The initial uptake of MoO2Cl2 after the inhibitor acetylacetone (enol) (100 Pa; a layer with a one-molecule gap in each cell wherever it stays) on bare Mo(110) vs. AlN(0001) with every outermost Al atom capped, NH2:NH3 = 3:1 (precursor at 10 Pa) was studied in transition-state theory on rev-vdW-DF2//r2SCAN+rVV10 (no better than guessing on published processes) (remark: this method missed its lab check on sticking probabilities; first steps on ideal surfaces, not a film's selectivity; the limits are for a further step that takes 1 s or no time; this approach missed its lab check on selectivity; uptake on AlN is rough; uptake on Mo(110) may be too high), where its lower limit of log10 of the uptake-rate ratio Mo(110)/AlN at 250 °C equals 3.9, its lower limit of log10 of the uptake-rate ratio Mo(110)/AlN at 400 °C equals 4.4, its lower limit of log10 of the uptake-rate ratio Mo(110)/AlN at 550 °C equals 0.2, its log10(uptake rate on Mo(110) / uptake rate on AlN) at 250 °C, upper limit equals 7.1, its log10(uptake rate on Mo(110) / uptake rate on AlN) at 400 °C, upper limit equals 6.8 and its log10(uptake rate on Mo(110) / uptake rate on AlN) at 550 °C, upper limit equals 6.6.